First-principles data

[B2GP-PLYP-D3(BJ)//ωB97X-D3(BJ)] the gas-phase dissociative ionization e⁻ + cod → C8H11 (SMILES [CH]1/C=C\CC/C=C\C1) + H⁺ + 2 e⁻, parent molecule: 1,5-cyclooctadiene (remark: this method's mean absolute error is over its lab check's limit): minimum energy thermochemically required for the reaction at 0 K = 17.15 eV